We ran r2SCAN on r2SCAN+rVV10 geometries on reacted trisilylamine (split into ClH8NSi3 (with Cl from the slab, with no bond to the surface) and H (on Ge)) on Si0.5Ge0.5(100)-2×1 with 1 ML of Cl (one on every dimer atom) (at a coverage of 0.82/nm²) (remark: one random arrangement of the alloy; other products may be lower) and found that its ΔE_vac relative to the adsorbate-free surface is -0.30 eV.

When intact adsorbed SiH3(NiPr2) on a-InGaZnO4 with OH coverage of 6.9 nm⁻² (at a coverage of 0.86/nm²) is calculated with r2SCAN on r2SCAN+rVV10 geometries (remark: one small patch, and a learned potential made the glass; the surface is metastable, as it has a lower form), the ΔE_vac relative to the adsorbate-free surface is -0.37 eV.

We ran r2SCAN on r2SCAN+rVV10 geometries on intact adsorbed SO2 on a-HfO2 with OH coverage of 6.7 nm⁻² (at a coverage of 0.84/nm²) (remark: one small patch, and a learned potential made the glass) and found that its ΔE_vac relative to the adsorbate-free surface is 0.83 eV.

We ran r2SCAN on r2SCAN+rVV10 geometries on reacted BCl3 (split into BCl2 (on Al and O) and Cl (on Al)) on bare amorphous Al2O3 substrate (at a coverage of 0.90/nm²) (remark: one small patch, and a learned potential made the glass; other products may be lower) and found that its ΔE_vac relative to the adsorbate-free surface is 0.33 eV.

When intact adsorbed BF3 on clean (100)-oriented MgO surface (at a coverage of 0.71/nm²) is calculated with r2SCAN on r2SCAN+rVV10 geometries, the ΔE_vac relative to the adsorbate-free surface is 0.71 eV.

When the adsorbed product of the step O-VCl3* + NH3 → O-VCl2(NH2)* + HCl (earlier: VCl4 binds at O-H and loses Cl as HCl) on hydroxylated α-cristobalite SiO2(101) (single silanols, 4.9 OH/nm²) (at a coverage of 0.61/nm²) is calculated with r2SCAN on r2SCAN+rVV10 geometries (remark: the product may have lower forms), the ΔE_vac relative to the adsorbate-free surface is -0.02 eV.

We ran r2SCAN on r2SCAN+rVV10 geometries on intact adsorbed ClF3 on Si(100)-(2×1), with one OH and one H on each dimer, and every OH on the same side of the row (coverage 0.85 per nm²) (remark: the surface is metastable, as it has a lower form; at best metastable, as a reacted form is lower) and found that its ΔE_vac relative to the adsorbate-free surface is 0.59 eV.

We ran r2SCAN on r2SCAN+rVV10 geometries on intact adsorbed MeOH on bare zinc-blende ZnS(110) (at a coverage of 0.82/nm²) and found that its ΔE_vac relative to the adsorbate-free surface is -0.54 eV.

When reacted SiMe3Cl (split into C3H9Si (on O) and Cl (on Ga)) on hydroxylated (010) face of beta-Ga2O3 bearing 5.8 terminal and 5.8 bridging OH groups per square nanometer (at a coverage of 0.73/nm²) is calculated with r2SCAN on r2SCAN+rVV10 geometries (remark: other products may be lower), the ΔE_vac relative to the adsorbate-free surface is -0.12 eV.

We ran r2SCAN on r2SCAN+rVV10 geometries on intact adsorbed Mo(CO)6 on bare hexagonal La2O3(0001) (coverage 0.83 per nm²) (remark: a bond of the surface opens) and found that its ΔE_vac relative to the adsorbate-free surface is 0.96 eV.

When reacted acetylacetone (enol) (split into C5H7O2 (on Zr) and H (on O)) on clean monoclinic ZrO2(001) slab (at a coverage of 0.93/nm²) is calculated with r2SCAN on r2SCAN+rVV10 geometries (remark: the surface is metastable, as it has a lower form; other products may be lower), the ΔE_vac relative to the adsorbate-free surface is -1.19 eV.

We ran r2SCAN on r2SCAN+rVV10 geometries on intact adsorbed BF3 on clean (10-10)-oriented AlN surface (at a coverage of 1.08/nm²) (remark: at best metastable, as a reacted form is lower; a bond of the surface opens) and found that its ΔE_vac relative to the adsorbate-free surface is 0.74 eV.

When reacted SiCl4 (split into Cl3Si (on C) and Cl (on C)) on clean, symmetrically dimerized (2×1) diamond(100) surface (at a coverage of 0.99/nm²) is calculated with r2SCAN on r2SCAN+rVV10 geometries (remark: other products may be lower), the ΔE_vac relative to the adsorbate-free surface is -0.03 eV.

We ran r2SCAN on r2SCAN+rVV10 geometries on the adsorbed product of the step OH* + H2S → SH* + H2O on bixbyite (Ia-3) In2O3 with a hydroxylated (111) face carrying bridging OH at an areal density of 3.4 nm⁻² (at a coverage of 0.56/nm²) (remark: the product may have lower forms) and found that its ΔE_vac relative to the adsorbate-free surface is 0.23 eV.

We ran r2SCAN on r2SCAN+rVV10 geometries on intact adsorbed GaEt3 on β-Si3N4 (0001) surface without adsorbates (at a coverage of 0.67/nm²) (remark: the surface is metastable, as it has a lower form; partly dissociated, with a bond stretched by over 18%; at best metastable, as a reacted form is lower) and found that its ΔE_vac relative to the adsorbate-free surface is -1.14 eV.

When intact adsorbed MeCHO on hydroxylated anatase TiO2(001) surface (4.7 terminal OH/nm²) (at a coverage of 0.78/nm²) is calculated with r2SCAN on r2SCAN+rVV10 geometries (remark: the real surface's full reconstruction is left out; at best metastable, as a reacted form is lower), the ΔE_vac relative to the adsorbate-free surface is -0.75 eV.

We ran r2SCAN on r2SCAN+rVV10 geometries on the adsorbed product of the step N2H4 → NHNH2* + H* (N2H4 dissociates at a bond to H) on clean (110)-oriented GaAs surface (at a coverage of 0.74/nm²) (remark: the product may have lower forms) and found that its ΔE_vac relative to the adsorbate-free surface is -0.39 eV.

We ran r2SCAN on r2SCAN+rVV10 geometries on reacted ClF3 (split into ClF (with no bond to the surface) and 2 × F (on Ge)) on Ge(100)-(2×1), with one OH and one H on each dimer, and every OH on the same side of the row (coverage 0.78 per nm²) (remark: other products may be lower) and found that its ΔE_vac relative to the adsorbate-free surface is 0.55 eV.

When reacted acetic acid (split into C2H3O2 (on Y) and H (on O)) on fluorinated bixbyite Y2O3(111), with 3.1 bridging F per nm² (coverage 0.52 per nm²) is calculated with r2SCAN on r2SCAN+rVV10 geometries (remark: other products may be lower), the ΔE_vac relative to the adsorbate-free surface is -0.11 eV.

We ran r2SCAN on r2SCAN+rVV10 geometries on the adsorbed product of the step OH* + H2S → SH* + H2O on hydroxylated rutile-phase SnO2(110) with 4.7 on-top OH and 4.7 bridging OH per square nanometre (at a coverage of 0.78/nm²) (remark: the product may have lower forms) and found that its ΔE_vac relative to the adsorbate-free surface is 0.05 eV.